Formula, Space group, System, Functional, Remark, ²⁹Si HFC Axx (principal value of smallest magnitude) [MHz], Middle principal silicon-29 HFC value by magnitude [MHz], Largest-magnitude principal value of the ²⁹Si hyperfine tensor [MHz]
c-Si, -, "substitutional In paired with substitutional Au, charge -1, spin 1/2, about Cs symmetry, nucleus: Si with 3 Si at 2.32 to 2.35 Å and 1 Au at 2.35 Å, 4.13 Å from the atom with the most spin", HSE06 hybrid DFT, "rough, as it's sensitive to the k-mesh; the isotropic part lacks core polarization", 23.6, 24.3, 27.4
α-quartz SiO2, P3221, "P on Si's site next to S on O's site, charge 0, spin 1/2, about C1 symmetry, nucleus: Si with 3 O at 1.61 to 1.62 Å and 1 S at 2.06 Å, 3.32 Å from the atom with the most spin", HSE06 hybrid DFT, this charge is never the stable one; the isotropic part lacks core polarization, -8.14, -8.32, -13.3